DFT results

At the PBEsol level, tetragonal Cr3 Hf2 N5 in I4/mmm (remark: not the ground state) shows a formation enthalpy of -1.00 eV per atom. At the PBE level, trigonal Pb1 Se6 Zn5 in P3m1 shows a formation enthalpy of -0.62 eV per atom.